Computed values

When a neutral native Nb interstitial in AlNbCN (space group P3m1) (36-atom cell, from the pure elements) is calculated with N12 (remark: doubtful: it includes the strain energy of another functional's geometry), the formation energy E_f is 0.58 eV.
We ran PET-MAD-S 1.6 (machine-learned potential) on Ag3Te (space group P63/mmc) and found that its formation enthalpy is -0.01 eV atom⁻¹.